PBEsol+DMFT predicts that a Cr atom occupying a Cu lattice site in L11 CuPt (1-in-16 replacement) has a largest long-lived d-shell local moment in the paramagnetic state of 4.022 Bohr magnetons and an instantaneous d-shell moment (maximum over sites) of 4.155 Bohr magnetons. PBEsol+DMFT predicts that a Ta atom occupying a vanadium lattice site in 1T-vanadium ditelluride (space group P-3m1) (1-in-9 replacement) has a largest long-lived d-shell local moment in the paramagnetic state of 1.295 Bohr magnetons and an instantaneous d-shell moment (maximum over sites) of 2.236 Bohr magnetons. PBEsol+DMFT gives the (101) surface of Ru2CuAl3 (space group P4/mmm) (11.4 Å film) a largest long-lived d-shell local moment in the paramagnetic state of 0.197 Bohr magnetons, an instantaneous d-shell moment (maximum over sites) of 1.452 Bohr magnetons and a quasiparticle mass renormalization of 1.158. PBEsol+DMFT predicts that the (100) surface of MoTa3 (space group C2/m) (4.6 Å thin film) has a largest long-lived d-shell local moment in the paramagnetic state of 0.123 Bohr magnetons, an instantaneous d-shell moment (maximum over sites) of 1.762 Bohr magnetons and a quasiparticle mass renormalization of 1.029. PBEsol+DMFT predicts that Re substituting for Mn in Mn3Pt (space group Pm-3m) (1 in 24) has a largest long-lived d-shell local moment in the paramagnetic state of 2.383 Bohr magnetons and an instantaneous d-shell moment (maximum over sites) of 2.951 Bohr magnetons. PBEsol+DMFT predicts that the (110) surface of Fe8Ir (space group I4/mmm) (12.1 Å thin film) has a largest long-lived d-shell local moment in the paramagnetic state of 2.646 Bohr magnetons and an instantaneous d-shell moment (maximum over sites) of 2.831 Bohr magnetons. PBEsol+DMFT gives Zr substituting for Cr in A15 Cr3Rh (space group Pm-3n) (1 in 24) a largest long-lived d-shell local moment in the paramagnetic state of 0.632 Bohr magnetons and an instantaneous d-shell moment (maximum over sites) of 2.143 Bohr magnetons. PBEsol+DMFT gives Cr substituting for Ag in delafossite AgAlO2 (space group R-3m) (14.3% Cr) a largest long-lived d-shell local moment in the paramagnetic state of 4.618 Bohr magnetons and an instantaneous d-shell moment (maximum over sites) of 4.661 Bohr magnetons. PBEsol+DMFT predicts that the (101) surface of FeNaP (space group P4/nmm) (6.5 Å thin film) has a largest long-lived d-shell local moment in the paramagnetic state of 1.645 Bohr magnetons and an instantaneous d-shell moment (maximum over sites) of 2.127 Bohr magnetons. PBEsol+DMFT predicts that a P atom occupying a S lattice site in 2H-niobium disulfide (space group P63/mmc) (P doping level: 25%) has a largest long-lived d-shell local moment in the paramagnetic state of 0.177 Bohr magnetons and an instantaneous d-shell moment (maximum over sites) of 1.708 Bohr magnetons. PBEsol+DMFT gives Ca4Cu2S5O (space group C2/m) a largest long-lived d-shell local moment in the paramagnetic state of 0.000 Bohr magnetons and an instantaneous d-shell moment (maximum over sites) of 0.404 Bohr magnetons. PBEsol+DMFT gives the (110) surface of TmCrO4 (space group I41/amd) (5.0 Å film) a largest long-lived d-shell local moment in the paramagnetic state of 0.970 Bohr magnetons, an instantaneous d-shell moment (maximum over sites) of 1.789 Bohr magnetons and a quasiparticle mass renormalization of 2.392.